Calculated properties

DFT (r2SCAN) gives Ti2AgAu (space group P4mm) an unscreened free-carrier plasma energy ħω_p of 3.85 eV, a lowest principal unscreened plasma frequency of 2.89 eV, a lowest plasmon energy of 12.25 eV, a LSPR quality factor −ε′/ε″ (λ = 633 nm) of 0.17, a solar absorptance at zero transmittance of 43 % and a fraction of daylight transmitted by a 10-nm-thick film of 20 %.